DFT results

- Li₆NbO₈Ta (P1̄): MS-B86bl (remark: doubtful: it includes the strain energy of another functional's geometry) energy of mixing from Li3TaO4 and Li3NbO4 in the C2/m structure -0.027 meV/atom